Computed values

crystal; space group; theory; Ba-site Vzz [×10²¹ V/m²]; quadrupole asymmetry parameter for barium; Ba quadrupolar coupling constant CQ (absolute value) [MHz]; highest Ba NQR frequency [MHz]; Y-site Vzz [×10²¹ V/m²]; quadrupole asymmetry parameter for yttrium
barium yttrium iron oxide (BaYFe₄O₇); C2, #5; r2SCAN+U; -9.84; 0.77; 56.2; 30.8; 2.47; 0.10